* In2TeSe (space group Cm), sheet, 1 layer: r²SCAN+D3(BJ) cleaving energy 0.25 J m-2
* MgZnI4 (space group P2/m), sheet, 1 layer: PBE+D3(BJ) cleaving energy 0.23 J m-2
* YBiSSe2 (space group R3m), sheet, 3 layers: PET-OMat-S+D3(BJ) (machine-learned potential) cleaving energy 0.39 J m-2
* CdBiO2Cl (space group #11), 2D sheet, 2 layers: PBE+D3 cleaving energy 0.94 J m-2
* VS2 (space group #164), 2D sheet, 1 layer: PBE+D3(BJ) cleaving energy 0.64 J m-2
* Ga2SeS (space group #156), 2D sheet, 2 layers: PBE+D3(BJ) cleaving energy 0.32 J m-2
* MoWTe4 (space group #12), 2D sheet, 1 layer: rVV10 cleaving energy 0.46 J m-2
* rucklidgeite (PbBi2Te4), 2D sheet, 2 layers: LDA cleaving energy 0.31 J m-2
* δ-GaSe, 2D sheet, 1 layer: rev-vdW-DF2 cleaving energy 0.25 J m-2
* 3R-WS2 (space group R3m), sheet, 3 layers: r²SCAN+D3(BJ) cleaving energy 0.48 J m-2
* Hf3ZrS4Se4 (space group #156), 2D sheet, 2 layers: PBE+D3(BJ) cleaving energy 0.47 J m-2
* TiSnSe4 (space group #10), 2D sheet, 2 layers: rVV10 cleaving energy 0.42 J m-2
* Ga4TeSe2S (space group #10), 2D sheet, 1 layer: PBE+D3(BJ) cleaving energy 0.30 J m-2
* WMoS2Se2 (space group #6), 2D sheet, 1 layer: PET-OMAD-S+D3(BJ) (machine-learned potential) cleaving energy 0.88 J m-2
* MoAsF (space group #160), 2D sheet, 2 layers: PBE+D3(BJ) cleaving energy 0.47 J m-2
* WMoS3Se (space group #8), 2D sheet, 2 layers: LDA cleaving energy 0.22 J m-2
* tetragonal BiOBr, 2D sheet, 1 layer: rVV10 cleaving energy 0.37 J m-2
* BiSb3Te6 (space group Cm), sheet, 2 layers: SevenNet-l3i5+D3(BJ) (machine-learned potential) cleaving energy 0.45 J m-2
* WMoSe4 (space group Pm), sheet, 4 layers: PBE+D3(BJ) cleaving energy 0.58 J m-2
* As2Se3 (space group #14), 2D sheet, 3 layers: SevenNet-0+D3(BJ) (machine-learned potential) cleaving energy 0.45 J m-2
* Sb2Te3 (space group #62), 2D sheet, 2 layers: PBE+D3(BJ) cleaving energy 0.55 J m-2
* CuSnO2 (space group #99), 2D sheet, 3 layers: rev-vdW-DF2 (remark: doubtful) cleaving energy 0.34 J m-2
* BiSbSeTe2 (space group P21/m), sheet, 2 layers: PBE+D3(BJ) cleaving energy 0.43 J m-2
* Al2PCl (space group #31), 2D sheet, 2 layers: SevenNet-0+D3(BJ) (machine-learned potential) cleaving energy 0.14 J m-2